PBEsol ΔSCF on r2SCAN+rVV10 geometries run on hydroxylated (-111) surface of monoclinic ZrO2 with 4.5 bridging OH groups per nm², surface Zr atom (bonded to 6 O, and to O of the adsorbate; 1.5 Å below the adsorbate-free surface's top heavy atom) beside the adsorbed product of the step (O)2Zr(C5H5)(NMe2)* + H2O → (O)2Zr(C5H5)(OH)* + HNMe2 (earlier: ZrCp(NMe2)3 binds at O-H and loses NMe2 as HNMe2, then the grafted group loses NMe2 as HNMe2 to another O-H), adsorbate coverage of 0.75 per nm² (remark: its lab check passed, but had no case like this; its calibration, in a metal, may not carry over; the product may have lower forms; less sure for a transition metal in a compound) finished: Zr 3d5/2 XPS binding energy referred to the vacuum level of the surface before adsorption and calibrated to a single measured peak = 185.82 eV